DFT results

Within ωB97X-D3(BJ), gaseous Zr(allyl)Cl3 (name: (allyl)trichlorozirconium) is found to have a smallest Cl-Zr-allyl angle of 105 degrees and a largest Cl-Zr-allyl angle of 117 degrees.